Calculated properties

| crystal | symmetry | system | functional | remark | result |
|---|---|---|---|---|---|
| rutile germanium(IV) oxide | P42/mnm | sodium in an interstitial position (Na_i), dopant-favourable growth limit, μ_Na − μ_Na(elemental) = -1.99 eV | r2SCAN with HSE06 band edges | a lower state may be missing; not checked against measurements | formation energy with Fermi level at valence band top (charge +1) 1.41 eV; formation energy with Fermi level in mid gap 3.29 eV |
| diamond cubic Si | Fd-3m | Hf on Si's site, in the growth that favours it most, with chemical potentials relative to the elements of -1.72 eV for Hf and 0 eV for Si | r2SCAN with HSE06 band edges | not converged with the cell's size; not checked against measurements | formation energy with Fermi level at valence band top (charge +1) 3.77 eV |
| bixbyite diindium trioxide | Ia-3 | phosphorus in an interstitial position (P_i), Δμ_i = 0 for all elements, relative to the elemental phases | HSE06 hybrid DFT | a lower state may be missing; not checked against measurements | formation energy with Fermi level at valence band top (charge +4) -7.46 eV; formation energy with Fermi level at valence band top (charge +3) -5.28 eV |
| alpha-trisilicon tetranitride | - | manganese in an interstitial position (Mn_i), Δμ_i = 0 for all elements, relative to the elemental phases | HSE06 hybrid DFT | a lower state may be missing; a hybrid suits this metal reservoir poorly; not checked against measurements | formation energy with Fermi level at valence band top (charge -4) 25.65 eV |
| cubic strontium titanium trioxide | - | carbon in an interstitial position (C_i), dopant-favourable growth limit, μ_C − μ_C(elemental) = 0 eV | r2SCAN with HSE06 band edges | the perfect host is probably unstable at 0 K; a lower state may be missing; not checked against measurements | formation energy with Fermi level at valence band top (charge +4) -6.06 eV; formation energy with Fermi level at valence band top (charge +2) 0.27 eV; formation energy with Fermi level at valence band top (charge +1) 3.35 eV; formation energy with Fermi level at valence band top (charge -1) 8.12 eV; formation energy with Fermi level at valence band top (charge -2) 11.30 eV; formation energy with Fermi level in mid gap 0.61 eV |
| 4H-carborundum | P63mc | tantalum dopant on a silicon site (Ta_Si), 2a site, 4-fold coordinated by C, average neighbour distance 1.88 Å, at the chemical potentials giving the lowest formation energy, μ_Ta = -1.35 eV and μ_Si = -0.59 eV referenced to the elements | r2SCAN with HSE06 band edges | not checked against measurements | formation energy with Fermi level at valence band top (charge +1) 1.47 eV; formation energy with Fermi level at valence band top (charge -1) 7.33 eV; formation energy with Fermi level in mid gap 3.04 eV |
| B-diniobium pentoxide | - | molybdenum dopant on a niobium site (Mo_Nb), optimal growth conditions for doping, Mo at -1.45 eV and Nb at -4 eV on a chemical-potential scale where the pure elements are 0 | r2SCAN with HSE06 band edges | not checked against measurements | formation energy with Fermi level at valence band top (charge +1) -2.51 eV; formation energy with Fermi level at valence band top (charge 0) 0.63 eV; formation energy with Fermi level at valence band top (charge -1) 4.19 eV; formation energy with Fermi level at valence band top (charge -2) 7.79 eV; formation energy with Fermi level in mid gap -0.48 eV |
| tetragonal perovskite barium metatitanate | - | zinc dopant on a barium site (Zn_Ba), optimal growth conditions for doping, Zn at -2.18 eV and Ba at -5.78 eV on a chemical-potential scale where the pure elements are 0 | r2SCAN with HSE06 band edges + a polaron self-interaction correction | the perfect host is probably unstable at 0 K; not converged with the cell's size; not checked against measurements | formation energy with Fermi level at valence band top (charge +1) 0.96 eV |
| B4 zinc monoxide | - | hafnium dopant on a zinc site (Hf_Zn), optimal growth conditions for doping, Hf at -4.84 eV and Zn at 0 eV on a chemical-potential scale where the pure elements are 0 | r2SCAN with HSE06 band edges + a hydrogenic model with r2SCAN's band mass | not checked against measurements | formation energy with Fermi level at valence band top (charge +1) -0.88 eV; formation energy with Fermi level at valence band top (charge 0) 1.63 eV |
| cubic yttrium sesquioxide | Ia-3 | platinum in an interstitial position (Pt_i), dopant-favourable growth limit, μ_Pt − μ_Pt(elemental) = 0 eV | r2SCAN with HSE06 band edges | a lower state may be missing; not checked against measurements | formation energy with Fermi level at valence band top (charge +2) -0.74 eV; formation energy with Fermi level at valence band top (charge +1) 1.93 eV; formation energy with Fermi level at valence band top (charge 0) 4.02 eV; formation energy with Fermi level at valence band top (charge -1) 8.53 eV; formation energy with Fermi level at valence band top (charge -2) 11.74 eV; formation energy with Fermi level at valence band top (charge -3) 17.30 eV |
| ScAl7N8 | Cm | chlorine dopant on a nitrogen site (Cl_N), ordered alloy, lattice site 2a, coordination shell Al ×4 at avg. 1.94 Å, best-case growth for forming this defect, Δμ(Cl) = -2.82 eV, Δμ(N) = -3.05 eV w.r.t. the pure elements | r2SCAN with HSE06 band edges + a polaron self-interaction correction | the host itself is unstable; the chemical potentials are unsure; not converged with the cell's size; not checked against measurements | formation energy with Fermi level at valence band top (charge +1) 1.08 eV |
| cuprite (red copper oxide) | - | nitrogen in an interstitial position (N_i), dopant-favourable growth limit, μ_N − μ_N(elemental) = -1.03 eV | r2SCAN with HSE06 band edges | a lower state may be missing; the defect may not keep this charge in a larger cell; an unsure finite-size correction; not checked against measurements | formation energy with Fermi level at valence band top (charge -3) 10.41 eV |
| zinc-blende InAs | F-43m | Sb on As's site, in the growth that favours it most, with chemical potentials relative to the elements of -0.41 eV for Sb and -0.72 eV for As | r2SCAN+rVV10 with HSE06 band edges | not checked against measurements | formation energy with Fermi level at valence band top (charge 0) 0.17 eV; formation energy with Fermi level in mid gap 0.17 eV |
| 2H-tungsten(IV) sulfide | - | nitrogen in an interstitial position (N_i), dopant-favourable growth limit, μ_N − μ_N(elemental) = -1.03 eV | r2SCAN+rVV10 with HSE06 band edges | a lower state may be missing; not checked against measurements | formation energy with Fermi level at valence band top (charge +1) 3.85 eV; formation energy with Fermi level at valence band top (charge 0) 3.65 eV; formation energy with Fermi level at valence band top (charge -1) 4.31 eV; formation energy with Fermi level in mid gap 3.52 eV |
| Si2ON2 (disilicon dinitride oxide) | Cmc21 | phosphorus in an interstitial position (P_i), dopant-favourable growth limit, μ_P − μ_P(elemental) = 0 eV | r2SCAN with HSE06 band edges | a lower state may be missing; an unsure finite-size correction; not checked against measurements | formation energy with Fermi level at valence band top (charge +3) 0.08 eV; formation energy with Fermi level at valence band top (charge +2) 0.65 eV; formation energy with Fermi level at valence band top (charge -3) 19.67 eV |
| CaF2 | Fm-3m | Si on F's site, in the growth that favours it most, with chemical potentials relative to the elements of -0.08 eV for Si and -5.8 eV for F | r2SCAN with HSE06 band edges | an unsure finite-size correction; not checked against measurements | formation energy with Fermi level at valence band top (charge +5) -19.35 eV; formation energy with Fermi level at valence band top (charge +4) -14.66 eV; formation energy with Fermi level at valence band top (charge +3) -10.90 eV; formation energy with Fermi level in mid gap 3.26 eV |
| InAl7N8 | Cm | O on N's site, an ordered alloy, on the 4b site with 3 Al + 1 In neighbours at a mean 1.92 Å, with chemical potentials relative to the elements of -3.47 eV for O and -0.2 eV for N | r2SCAN with HSE06 band edges | not checked against measurements | formation energy with Fermi level at valence band top (charge +1) -1.74 eV; formation energy with Fermi level at valence band top (charge -1) 6.87 eV; formation energy with Fermi level in mid gap 0.53 eV |
| rutile titanium(IV) oxide | - | chromium in an interstitial position (Cr_i), dopant-favourable growth limit, μ_Cr − μ_Cr(elemental) = -0.58 eV | r2SCAN with HSE06 band edges | a lower state may be missing; an unsure finite-size correction; not checked against measurements | formation energy with Fermi level at valence band top (charge +6) -11.29 eV |
| zinc-blende gallium(III) antimonide | F-43m | nitrogen dopant on an antimony site (N_Sb), Δμ_i = 0 for all elements, relative to the elemental phases | HSE06 hybrid DFT | an unsure finite-size correction; not checked against measurements | formation energy with Fermi level at valence band top (charge -1) 2.77 eV |
| CuAu-ordered GaAlAs2 | - | iridium dopant on an aluminum site (Ir_Al), atomically ordered alloy, growth limit most favourable to defect formation, iridium and aluminum chemical potentials of -1.11 and -0.96 eV, respectively, measured from the elements | r2SCAN with HSE06 band edges | not checked against measurements | formation energy with Fermi level at valence band top (charge +2) 1.95 eV; formation energy with Fermi level at valence band top (charge -1) 4.11 eV; formation energy with Fermi level at valence band top (charge -2) 5.95 eV |
| zinc-blende AlP | F-43m | interstitial O, in the growth that favours it most, with chemical potentials relative to the elements of -4.52 eV for O | r2SCAN with HSE06 band edges | a lower state may be missing; not checked against measurements | formation energy with Fermi level at valence band top (charge 0) 2.60 eV; formation energy with Fermi level at valence band top (charge -2) 6.03 eV; formation energy with Fermi level in mid gap 2.60 eV |
| wurtzite aluminium nitride | P63mc | platinum in an interstitial position (Pt_i), dopant-favourable growth limit, μ_Pt − μ_Pt(elemental) = -0.25 eV | r2SCAN with HSE06 band edges | a lower state may be missing; an unsure finite-size correction; not checked against measurements | formation energy with Fermi level at valence band top (charge +4) 3.27 eV; formation energy with Fermi level at valence band top (charge +3) 3.76 eV; formation energy with Fermi level at valence band top (charge +2) 4.90 eV |
| B-ditantalum pentoxide | - | titanium in an interstitial position (Ti_i), dopant-favourable growth limit, μ_Ti − μ_Ti(elemental) = -1.77 eV | r2SCAN with HSE06 band edges | a lower state may be missing; the defect may not keep this charge in a larger cell; not checked against measurements | formation energy with Fermi level at valence band top (charge -1) 6.24 eV |
| zinc-blende aluminium antimonide | - | titanium in an interstitial position (Ti_i), dopant-favourable growth limit, μ_Ti − μ_Ti(elemental) = -0.97 eV | r2SCAN+rVV10 with HSE06 band edges | a lower state may be missing; the defect may not keep this charge in a larger cell; an unsure finite-size correction; not checked against measurements | formation energy with Fermi level at valence band top (charge +3) 1.25 eV |